ZrTa (space group P4/nmm) by HSE03 → lowest optical phonon frequency at Γ (imaginary shown as negative) 103.3 cm-1
Cs2LiAlF6 (space group P-3m1), on the lattice of Cs2LiRhF6 by r²SCAN+D3(BJ) → lowest optical phonon frequency at Γ (imaginary shown as negative) 45.65 cm-1, relative permittivity ε_r (electronic contribution, averaged over directions) 2.097, n_∞ (orientational average) 1.448, double refraction (n_e − n_o) -0.012
SrMgAu2Si2 (space group P-3m1) by PET-OMAD-S (machine-learned potential) → lowest optical phonon frequency at Γ (imaginary shown as negative) 51.08 cm-1
ordered GaTe0.5Se0.5 (space group P-6m2), -2.4% uniaxial strain along [11-20] by vdW-DF2 → lowest optical phonon frequency at Γ (imaginary shown as negative) 14.99 cm-1
PdAg2Sn4 (space group R-3m), on the lattice of PdCu2Sn4 by GGA-PBEsol → lowest optical phonon frequency at Γ (imaginary shown as negative) 51.07 cm-1
monoclinic As2Se3 (space group P21/c), -3% uniaxial strain along [001] by HSE06+D3(BJ) → lowest optical phonon frequency at Γ (imaginary shown as negative) 23.32 cm-1
ordered Nb0.5Ta0.5Al (space group Cmmm) by HSE → lowest optical phonon frequency at Γ (imaginary shown as negative) 103.3 cm-1
CaScNi2Ga2 (space group P-3m1) by HSE → lowest optical phonon frequency at Γ (imaginary shown as negative) 92.02 cm-1